Computed values

r2SCAN gives the (010) surface of Ca2ScTaO6 (P21/m) (ending in 2 O over ScTa, from the bulk band edges) an ionization energy of 6.3 eV.
r2SCAN gives the (112) surface of CuAu-ordered GaAs0.5P0.5 (#115) (top layer Ga2AsP, then Ga2AsP, from the bulk band edges) an ionization energy of 5.3 eV.
HSE06 gives the (101) surface of magnesium germanium phosphide (MgGeP2) (#122) (top layer a half layer of P, then Mg, from the bulk band edges) an ionization energy of 5.2 eV.
r²SCAN+rVV10 gives the (110) surface of Cu2CdGeTe4 (I-42m) (ending in CdGeTe2 over Te, from the bulk band edges) an ionization energy of 5.2 eV.
r2SCAN predicts that the (001) surface of CaInAlS4 (#63) (top layer a half layer of Ca, then S, from the bulk band edges) has an ionization energy of 4.9 eV.
r2SCAN predicts that the (100) surface of La3GaOS5 (#62) (top layer S, then Ga, from the bulk band edges) has an ionization energy of 6.2 eV.
HSE06 gives the (110) surface of Ag2GeSe2S (#36) (top layer SeS, then Ge, from the bulk band edges) an ionization energy of 5.9 eV.
HSE06 predicts that the (001) surface of Y2WO6 (P212121) (ending in 2 O over O, from the bulk band edges) has an ionization energy of 9.0 eV.
HSE06 predicts that the (021) surface of K3Zr(SO4)F5·H2O (#14) (top layer K, then H, from the bulk band edges) has an ionization energy of 7.8 eV.
r2SCAN predicts that the (100) surface of trirutile CrTa2O6 (#136) (top layer 3 O, then CrTa2, from the bulk band edges) has an ionization energy of 5.0 eV.
r2SCAN predicts that the (01-12) surface of delafossite copper indium oxide (top layer O, then CuIn, from the bulk band edges) has an ionization energy of 4.9 eV.
r2SCAN predicts that the (10-14) surface of rhombohedral silver bismuth selenide (top layer AgBiSe2, then AgBiSe2, from the bulk band edges) has an ionization energy of 4.5 eV.
HSE06 predicts that the (110) surface of full-Heusler Fe2NbAl (#225) (top layer Fe2NbAl, then Fe2NbAl, from the bulk band edges) has an ionization energy of 4.9 eV.
r2SCAN gives the (001) surface of LiNb3O8 (P21/c) (ending in O over O, from the bulk band edges) an ionization energy of 9.0 eV.
HSE06 gives the (10-10) surface of HP-bismuth oxide (#159) (top layer O, then O and BiO, from the bulk band edges) an ionization energy of 5.6 eV.
HSE06 gives the (110) surface of zinc sulfate (ZnSO4) (#63) (top layer a half layer of Zn, then O, from the bulk band edges) an ionization energy of 8.5 eV.
HSE06 predicts that the (001) surface of ordered Ge0.3125Si0.6875 (#1) (top layer Ge, then Si, Ge and Ge, from the bulk band edges) has an ionization energy of 4.9 eV.
HSE06 gives the (11-20) surface of barium hexafluorostannate (BaSnF6) (#148) (top layer F, then F, F and BaSn, from the bulk band edges) an ionization energy of 11.1 eV.
HSE06 gives the (10-10) surface of AgMgAlF6 (P-31c) (ending in half a plane of Ag over 2 F, from the bulk band edges) an ionization energy of 7.0 eV.
HSE06 gives the (001) surface of Sr3Ti2O5F4 (I4/mmm) (ending in TiO2 over SrO, from the bulk band edges) an ionization energy of 6.5 eV.
HSE06 predicts that the (11-1) surface of Cu2Ga2SeS3 (#5) (top layer CuGaSeS, then GaS2, from the bulk band edges) has an ionization energy of 5.9 eV.
r2SCAN predicts that the (001) surface of orthorhombic lanthanum cuprate (top layer a half layer of O, then O, from the bulk band edges) has an ionization energy of 4.6 eV.
HSE06 predicts that the (102) surface of lithium hydrogen selenite (LiHSeO3) (#19) (top layer LiHO2, then O, from the bulk band edges) has an ionization energy of 7.8 eV.
r²SCAN+rVV10 gives the (001) surface of C14H14Cl2N4Pb (#13) (top layer Cl (out of CCl), then H, Pb, C, NH, CCl and H, from the bulk band edges) an ionization energy of 6.4 eV.